First-principles data

[RPBE] Σ29 (520)[001] symmetric tilt grain boundary in bcc Ta (remark: not checked against measurements; the work of separation may be too high; may not be converged): work of separation = 3.28 J/m²
[PBEsol] fcc Al(111)/Al(111) interface with 8 × 10¹⁴ F atoms/cm² between the two sides, listed from the bottom up, close-packed rows parallel, the two leads twinned (remark: the same calculation in r2SCAN missed its lab check; an idealized interface; the parted faces rebuild): work of separation (at the weakest cut) = 0.47 J/m²
[RPBE] (31-43) twin interface in MoP (WC type) (remark: not checked against measurements): work of separation = 2.31 J/m²
[PBEsol] the Σ67 (337)[1-10] symmetric tilt grain boundary in rock-salt TiN (remark: not checked against measurements): work of separation = 3.11 J/m²
[PBEsol] (31-41) twin interface in TiB2 (AlB2 type) (remark: not checked against measurements): work of separation = 5.30 J/m²
[r2SCAN] the Σ25 (534)[11-2] symmetric tilt grain boundary in fcc Ir (remark: not checked against measurements): work of separation = 4.15 J/m²
[PBEsol] [1-100] symmetric tilt grain boundary with (33-62) boundary plane in hcp Ru (remark: not checked against measurements): work of separation = 5.66 J/m²
[r2SCAN] Σ11 (113)[1-10] symmetric tilt grain boundary in fluorite NiSi2 (remark: not checked against measurements): work of separation = 2.15 J/m²
[PBEsol] Σ65 (11 3 0)[001] symmetric tilt grain boundary in bcc W (remark: not checked against measurements): work of separation = 5.72 J/m²
[r2SCAN] Σ3 (111)[1-10] symmetric tilt grain boundary in rock-salt ZrN (remark: not checked against measurements): work of separation = 5.50 J/m²
[PBEsol] Σ93 (825)[11-2] symmetric tilt grain boundary in fcc Cu (remark: not checked against measurements): work of separation = 3.05 J/m²
[r2SCAN] Σ35 (513)[11-2] symmetric tilt grain boundary in rock-salt TiC (remark: not checked against measurements): work of separation = 4.08 J/m²
[r2SCAN] bcc Mo(110)/B (7.1 atoms/nm²)/bcc Mo(110) interface, listed from the bottom up, close-packed rows parallel (remark: this method missed its lab check; an idealized interface): work of separation (at the weakest cut) = 5.52 J/m²
[RPBE] the Σ17 (223)[1-10] symmetric tilt grain boundary in fcc Rh (remark: not checked against measurements): work of separation = 3.01 J/m²
[r2SCAN] Σ19 (116)[1-10] symmetric tilt grain boundary in diamond-cubic Si (remark: not checked against measurements; a lower structure may exist; may depend on the cell's size): work of separation = 2.25 J/m²
[r2SCAN] D022 Al3Ti(112) / 2.4 O atoms per nm² / D022 Al3Ti(112) junction, listed from the bottom up, close-packed rows parallel, the two leads aligned (remark: this method missed its lab check; an idealized interface; it has moments that may be an artifact): work of separation (at the weakest cut) = 2.45 J/m²